N12 predicts that the (100) surface of Cu2InSi (P21/m) (7.9 Å film) (remark: doubtful: it includes the strain energy of another functional's geometry) has a surface energy per unit area of 1.26 J/m^2. r²SCAN gives cubic Ni4PdS8 (001) (F-43m) (film thickness 9.4 Å) a surface energy per unit area of 0.41 J/m^2. r²SCAN+SOC gives orthorhombic Ac2CsF7 (100) (Cmmm) (film thickness 11.6 Å) (remark: doubtful: it includes the strain energy of another functional's geometry) a surface energy per unit area of 0.40 J/m^2. GGA-PBEsol gives the (11-20) surface of FeCo3 (R-3m) (4.9 Å film) a surface energy per unit area of 2.85 J/m^2. MACE-MPA-0 (machine-learned potential) gives the (100) surface of Au4InSnSb2 (I4/mmm) (5.6 Å film) a surface energy per unit area of 0.35 J/m^2. r²SCAN gives the (001) surface of TaRh2 (Pnma) (16.5 Å film) a surface energy per unit area of 2.42 J/m^2. GGA-PBEsol gives the (11-20) surface of VCo2NiSi5 (P3m1) (5.6 Å film) (remark: doubtful: the cells may differ in a second way, such as a distortion that only some of them made, so their differences needn't come from the stated change) a surface energy per unit area of 2.16 J/m^2. HSEsol gives orthorhombic CoHfSi2 (001) (Cmcm) (film thickness 7.8 Å) (remark: doubtful: it includes the strain energy of another functional's geometry) a surface energy per unit area of 1.95 J/m^2. HSE06 predicts that the (100) surface of CdZnSe2 (Pmn21) (6.2 Å film) has a surface energy per unit area of 0.30 J/m^2. TM predicts that tetragonal ZnPt5Rh4 (110) (P4/mmm) (film thickness 7.7 Å) (remark: doubtful: it includes the strain energy of another functional's geometry) has a surface energy per unit area of 2.61 J/m^2. GAM gives hexagonal Ga3Ba2Si (11-20) (P-6m2) (film thickness 6.5 Å) (remark: doubtful: it includes the strain energy of another functional's geometry) a surface energy per unit area of 0.56 J/m^2. optPBE-vdW predicts that the (0001) surface of MnFe4 (R-3m) (12.1 Å film) (remark: doubtful: it includes the strain energy of another functional's geometry) has a surface energy per unit area of 2.85 J/m^2. HISS predicts that the (110) surface of Pd3Zn2O8 (C2/m) (10.0 Å film) (remark: doubtful: it includes the strain energy of another functional's geometry) has a surface energy per unit area of 1.44 J/m^2. r²SCAN+rVV10 predicts that tetragonal Al4Ni2PtRu (110) (P4mm) (film thickness 6.4 Å) has a surface energy per unit area of 1.96 J/m^2. r²SCAN gives trigonal TiNb3C2Ge2 (11-20) (P3m1) (film thickness 7.9 Å) a surface energy per unit area of 2.31 J/m^2. HSE06 predicts that orthorhombic RbSb (001) (P2_12_12_1) (film thickness 6.4 Å) has a surface energy per unit area of 0.14 J/m^2. r²SCAN predicts that monoclinic Ag2Pd6Pt (100) (C2/m) (film thickness 8.3 Å) has a surface energy per unit area of 1.57 J/m^2. WC predicts that orthorhombic Ag2SiTe3 (010) (Cmc2_1) (film thickness 3.8 Å) (remark: doubtful: it includes the strain energy of another functional's geometry) has a surface energy per unit area of 0.24 J/m^2. MS0 gives the (110) surface of SrCaAuAg (F-43m) (10.5 Å film) (remark: doubtful: it includes the strain energy of another functional's geometry) a surface energy per unit area of 0.52 J/m^2. HSE06 predicts that tetragonal Ti4HfN5 (110) (I4/mmm) (film thickness 4.3 Å) (remark: doubtful: it includes the strain energy of another functional's geometry) has a surface energy per unit area of 1.48 J/m^2. r²SCAN-L predicts that tetragonal Al8Ru (101) (I4/mmm) (film thickness 14.2 Å) (remark: doubtful: it includes the strain energy of another functional's geometry) has a surface energy per unit area of 1.09 J/m^2. HSE06 gives monoclinic Nb10Ti (001) (C2/m) (film thickness 12.3 Å) (remark: doubtful: it includes the strain energy of another functional's geometry) a surface energy per unit area of 2.57 J/m^2. SevenNet-l3i5 (machine-learned potential) predicts that the (001) surface of HfTiN (C2/m) (19.4 Å film) has a surface energy per unit area of 1.13 J/m^2. MS2 gives the (11-20) surface of TaNbC (P3m1) (7.8 Å film) (remark: doubtful: it includes the strain energy of another functional's geometry) a surface energy per unit area of 3.57 J/m^2.